Calculated properties

When a Zn atom (neighbours O at 1.82, 1.90 and 2.18 Å; nearest metal Ga at 2.75 Å; 1.68 Å from the defect) at an O vacancy (charge +1; the missing O was bonded to 1 In, 1 Ga and 1 Zn; nearest metals Zn at 1.7 Å, Ga at 2.1 Å, In at 2.5 Å, Ga at 3.2 Å and Ga at 3.5 Å) in amorphous InGaZnO4 (cooled at 270 K/ps) is calculated with HSE06 on r²SCAN geometries (remark: not checked against measurements; a learned potential made the glass; the isotropic part lacks core polarization; this form is never the stable one in HSE06), the isotropic ⁶⁷Zn hyperfine coupling constant is 118 MHz, the ⁶⁷Zn HFC tensor principal value of least magnitude is 106 MHz, the principal value of A(⁶⁷Zn) with the second-largest magnitude is 112 MHz and the ⁶⁷Zn hyperfine principal value (largest in magnitude) is 137 MHz.

When the isolated neutral He–Hf diatomic system (lowest electronic state found, positive if the Hf end is positive) is calculated with scalar-relativistic r²SCAN, the dipole moment at R = 0.1 Å is -0.28 D, the dipole moment at R = 0.125 Å is -0.27 D, the dipole moment at R = 0.15 Å is -0.27 D, the dipole moment at R = 0.2 Å is -0.26 D, the dipole moment at R = 0.25 Å is 0.31 D and the dipole moment at R = 0.3 Å is 0.39 D.

We ran HSE06-D3//r²SCAN+rVV10 on adsorption of TiCl4 on GaAs(100)-(2×2) with As–As dimers, each bonded to one H (coverage 0.78 per nm², intact) (remark: not checked against measurements) and found that its adsorbate binding energy Eb (more negative = stronger binding) is -1.08 eV.

When the gas-phase reaction MoOBr3 → MoBr3 + O is calculated with ωB97M-V//PBE0-D3(BJ) (remark: not checked against measurements), the ΔrH(298 K) is 569.4 kJ mol⁻¹.

We ran harmonic transition-state theory on RPBE//rev-vdW-DF2 on the reaction CCH2CH2CO* → CCHCH2CO* + H* on Ru(0001) and found that its log₁₀ of the forward rate constant kf (s⁻¹) at 200 °C is 6.5, its log₁₀ of the forward rate constant kf (s⁻¹) at 300 °C is 7.6, its log₁₀ of the forward rate constant kf (s⁻¹) at 400 °C is 8.4 and its log10 of the reverse rate coefficient in s⁻¹ per surface site at 300 °C, for unit coverages of the reacting species is 8.2.

When the conversion of singlet octahedral [ZrCl2(OH)3(H2O)]⁻ to singlet trigonal bipyramidal [ZrCl2(OH)3]⁻ in aqueous solution (balanced by liquid water) is calculated with r²SCAN-D4/SMD//B3LYP-D4 with no outer waters (remark: not checked against measurements), the standard Gibbs free energy change at 25 °C is 14.7 kJ mol⁻¹.

When a 4-atom Ru cluster on bare WC(0001), ending in W (lowest flat-lying form) is calculated with r²SCAN+rVV10, the r_min(Ru-Ru) within the cluster is 2.59 Å, the shortest bond length to surface W is 2.49 Å, the total Bader charge of the cluster is -1.81 e, the net Hirshfeld spin moment of the cluster is 0.6 μ_B and the adhesion energy from a single-point free-cluster reference at the supported geometry (positive if bound) is 16.54 eV.

When the gas-phase reaction Se(hmds)2 → Se(hmds) + hmds (hmds: bis(trimethylsilyl)amido) is calculated with PBE0-D3(BJ) (remark: not checked against measurements), the bond dissociation enthalpy at 298 K is 230.8 kJ mol⁻¹ and the reaction entropy at 298 K and 1 bar is 249 J/(mol K).

We ran r²SCAN+rVV10 on tetragonal (P42/nmc) Hf0.5Zr0.5O2 co-doped with 3.12 at.% Gd and 3.12 at.% Ta (cation basis) (stress-free, one quasi-random Hf15Zr15GdTaO64 cell) (remark: this method missed its lab check) and found that its ΔE relative to the polar Pca2_1 phase is 47.8 meV per formula unit.

When an MFM capacitor at 0 V (ferroelectric: Pca21 Hf0.5Zr0.5O2 (111), both electrodes: Mo (111)) (6 cation planes thick, ordered alloy, bcc Mo strained to fit the film, abrupt single-domain model, polarization counted from cubic fluorite) is calculated with PBEsol on r²SCAN+rVV10 geometries (remark: the same calculation in r2SCAN+rVV10 missed its lab check; the electrode is strained by up to 7.2%; includes any change in the interface's bonding), the electron barrier with polarization pointing away from the electrode minus that with it pointing toward the electrode is -0.25 eV.

When the reaction Si-N + HF → Si-F + H-N of one molecule with one Si-N bond in Si3N4 with an amorphous structure (at the bond with the lowest transition state found) is calculated with r²SCAN+rVV10 (remark: barely checked against measurements; a learned potential made the glass; probably about 0.2 eV too low, to judge by coupled cluster on molecules; the molecule may have easier ways to react; the attacked bond doesn't fully break), the ETS − E(lowest state of the molecule beside the bond) is 0.30 eV.

We ran HSE06//r²SCAN+rVV10 on the removal of one surface atom as H2O(g) on otherwise bare In2O3(111) slab in the bixbyite structure carrying 6.8 adsorbed HBr per nm² (1.78 nm² cell) (remark: not checked against measurements; a rebuilt layer, which a real surface needn't reach; an upper bound) and found that its removal energy at the easiest site found, with any ligands taken from the surface is 0.27 eV.

When one impact of a neutral 8 eV He atom on pristine W(100) (incident along the normal, on a line that passes 1.18 Å from W at the top and 1.79 Å from W at the top, slab at 0 K, depths below the host's highest atom, negative above it) is calculated with r²SCAN molecular dynamics (remark: one trajectory, not a mean), the slab KE at t = 0.7 fs is 0.00 eV, the slab KE at t = 4 fs is 0.00 eV, the slab KE at t = 7.4 fs is 0.00 eV, the slab KE at t = 10.8 fs is 0.00 eV, the slab KE at t = 14.9 fs is 0.04 eV and the slab KE at t = 20.1 fs is 0.21 eV.

We ran rev-vdW-DF2 on the reaction HCl* → Cl* + H* on Mo/Si-terminated tetragonal MoSi2(110) (remark: the saddle is mainly another motion than the bond's breaking) and found that its length of the breaking Cl-H bond in the transition state is 1.34 Å, its magnitude of the TS imaginary frequency with the slab atoms held fixed is 303 cm-1, its q_Bader(ads) at the TS is -0.06 e and its zero-point energy contribution to the forward activation barrier is -0.04 eV.

When CaZnSn [P63/mmc] (r2SCAN structure) is calculated with r²SCAN + SOC + Boltzmann transport with a constant mean free path (remark: not checked against measurements), the relative resistivity change in a transverse magnetic field (orbital effect, averaged over three axes, B times mean free path of 100 T nm) is 3.7 %, the relative resistivity change in a transverse magnetic field (orbital effect, averaged over three axes, B times mean free path of 1000 T nm) is 150 %, the three-axis-averaged longitudinal orbital magnetoresistance at Bλ = 100 T·nm is 0.67 % and the three-axis-averaged longitudinal orbital magnetoresistance at Bλ = 1000 T·nm is 9.8 %.

We ran r²SCAN+rVV10//PBE0-D3(BJ) on the gas-phase reaction SiF2(CH3)2 → SiF2(CH2)(CH3) + H (remark: not checked against measurements) and found that its ΔrH(298 K) is 409.9 kJ mol⁻¹.